Calculated properties

Formula; Space group; Method; Result
NaTiSe2; R-3m; r2SCAN meta-GGA; "interband ε2 (0.5 eV) 22; interband ε2 (0.75 eV) 7.4; interband ε2 (1 eV) 1.9; interband ε2 (1.25 eV) 0.98; interband ε2 (1.5 eV) 0.65; interband ε2 (2 eV) 0.83"
PbIrBr6; C2/m; r2SCAN+rVV10; "interband ε2 (0.5 eV) 6.8; interband ε2 (0.75 eV) 0.25; interband ε2 (1 eV) 1.2; interband ε2 (1.25 eV) 1.5; interband ε2 (1.5 eV) 1.1; interband ε2 (2 eV) 0.71"
Hf2ZrNiIr2Al3; Amm2; r2SCAN meta-GGA; "interband ε2 (0.5 eV) 52; interband ε2 (0.75 eV) 24; interband ε2 (1 eV) 23; interband ε2 (1.25 eV) 25; interband ε2 (1.5 eV) 36; interband ε2 (2 eV) 20"
CaIn3Bi4; C2/m; r2SCAN+rVV10; "interband ε2 (0.5 eV) 117; interband ε2 (0.75 eV) 73; interband ε2 (1 eV) 54; interband ε2 (1.25 eV) 47; interband ε2 (1.5 eV) 37; interband ε2 (2 eV) 27"
ZrMoP; P-62m; r2SCAN meta-GGA; "interband ε2 (0.5 eV) 33; interband ε2 (0.75 eV) 29; interband ε2 (1 eV) 20; interband ε2 (1.25 eV) 16; interband ε2 (1.5 eV) 17; interband ε2 (2 eV) 26"
Sr2Ag2Au4Al; I4/mmm; r2SCAN meta-GGA; "interband ε2 (3 eV) 4.1; interband ε2 (5 eV) 4.1"
Y3Mg3PdGe2; P-62m; r2SCAN meta-GGA; "interband ε2 (0.5 eV) 21; interband ε2 (0.75 eV) 26; interband ε2 (1 eV) 30; interband ε2 (1.25 eV) 19; interband ε2 (1.5 eV) 19; interband ε2 (2 eV) 19"
TaNb4Ga3; I4/mcm; r2SCAN meta-GGA; "interband ε2 (0.5 eV) 79; interband ε2 (0.75 eV) 40; interband ε2 (1 eV) 32; interband ε2 (1.25 eV) 30; interband ε2 (1.5 eV) 30; interband ε2 (2 eV) 23"
LaMgAg2; Fm-3m; r2SCAN meta-GGA; "interband ε2 (3 eV) 6.4; interband ε2 (5 eV) 8.2"
Zr6AgBi2; P-62m; r2SCAN meta-GGA; "interband ε2 (3 eV) 12; interband ε2 (5 eV) 8.9"
MgIn; Cm; r2SCAN meta-GGA; "interband ε2 (0.5 eV) 169; interband ε2 (0.75 eV) 110; interband ε2 (1 eV) 69; interband ε2 (1.25 eV) 55; interband ε2 (1.5 eV) 37; interband ε2 (2 eV) 15"
ZrCrCo4; F-43m; r2SCAN meta-GGA; "interband ε2 (0.5 eV) 61; interband ε2 (0.75 eV) 41; interband ε2 (1 eV) 43; interband ε2 (1.25 eV) 53; interband ε2 (1.5 eV) 33; interband ε2 (2 eV) 28"